DFT results

GGA-PBEsol run on Pb5SnS6 (space group C2/m) finished: V/N = 25.3 Å³/atom
r²SCAN run on Cr3Si-type Mo3Sn, biaxial ε∥ = -1%, (001) plane finished: lowest ω_opt(Γ) (< 0 if imaginary) = 105.0 cm^-1
PET-OMat-S (machine-learned potential) run on Y4CNS2 (space group P2/m) finished: lowest ω_opt(Γ) (< 0 if imaginary) = 126.8 cm^-1
SG4 run on CaCu2GaGe (space group #107) finished: V/N = 17.2 Å³/atom
rev-vdW-DF2 run on BaSe3 (space group #63) finished: lowest ω_opt(Γ) (< 0 if imaginary) = 43.46 cm^-1
LDA run on ZnGePAs (space group #160) finished: V/N = 20.6 Å³/atom
r²SCAN run on TiAg2 (space group #191) finished: lattice parameter a = 4.663 angstrom, c lattice constant = 2.705 angstrom, crystal density = 8.595 g/cm3, mean nearest-neighbor separation = 2.696 angstrom
GGA-PBEsol run on Al3InSe4 (space group Pm-3m) finished: aggregate compressional wave velocity VP = 4.309 km/s, transverse elastic wave velocity in the polycrystal = 1.950 km/s, θD from the mean sound velocity = 236.9 K
HSE run on ZrTaSn2S8 (space group #12) finished: computed band gap Eg = 0.00 eV
LDA run on HfSn3SSe7 (space group #156) finished: computed minimum direct band gap = 0.786 eV
RPA@r²SCAN run on AlHI (space group Immm) (remark: doubtful: it includes the strain energy of another functional's geometry) finished: heat of formation = -0.07 eV atom⁻¹
WC run on ordered Sn0.2Si0.8C (space group #82) finished: computed minimum direct band gap = 2.048 eV
PET-OMAD-S (machine-learned potential) run on TiNbRu2 (space group #123) finished: heat of formation = -0.45 eV atom⁻¹
BEEF-vdW run on D022 TaNi3, biaxial ε∥ = -1.2%, (001) plane finished: density of states N(E) averaged over approximately EF ± 0.2 eV = 0.377 states/eV per atom, average electron speed at the Fermi level = 4.378 10⁵ m/s, E_strained − E_unstrained = 3.976 meV atom⁻¹, half-trace of the in-plane stress tensor (compression negative) = -4.192 GPa
PET-OMat-S (machine-learned potential) run on CuTa2Sb3 (space group #115) (remark: without LO-TO splitting) finished: top zone-centre optical mode = 191 cm^-1
HSE06+D3(BJ) run on ZnSbSe2S (space group #2) finished: K0 = 39 GPa
GGA-PBEsol run on TaAu3 (space group #59) finished: V/N = 16.9 Å³/atom
r²SCAN run on In2GaBSb2As2 (space group #25) finished: heat of formation = -0.02 eV atom⁻¹
PET-OMAD-S+D3(BJ) (machine-learned potential) run on MgTiRhTl (space group F-43m) finished: arithmetic mean of the Voigt and Reuss shear moduli = 23.49 GPa, Young's modulus (Voigt–Reuss–Hill average) = 66.72 GPa, elastic stiffness c11 = 148.4 GPa, elastic stiffness c12 = 133.9 GPa, elastic stiffness c44 = 48.87 GPa, Voigt-Reuss-Hill Poisson ratio ν_VRH = 0.420
PET-OMAD-S (machine-learned potential) run on Au5Ag (space group #65), -1% axial strain in the [010] direction (remark: without LO-TO splitting) finished: top zone-centre optical mode = 150 cm^-1
r²SCAN+rVV10 run on ScAs3Se2Te4 (space group #160) finished: V/N = 26.6 Å³/atom
PET-OMat-S (machine-learned potential) run on MoO2 (space group #136), using the VO2 cell parameters (remark: doubtful: it relaxed to a cell whose proportions differ from the given one's by over 8%) finished: lowest ω_opt(Γ) (< 0 if imaginary) = -83.33 cm^-1
HSE run on MoAs2 (space group C2/m) finished: density of states N(E) averaged over approximately EF ± 0.2 eV = 0.171 states/eV per atom
r²SCANh run on ordered Mg0.75Cd0.25Te (space group #215) finished: V/N = 33.9 Å³/atom